Calculated properties

DFT-r2SCAN run on half-Heusler MgLiSb finished: crystal density = 3.52 g/cm³, signed distance to the hull of all other phases (positive above) = 215 meV atom⁻¹, cohesion energy = 2.43 eV/atom
DFT-r2SCAN run on RuLiO2 (Pnnm) finished: formation energy per atom = -1.42 eV/atom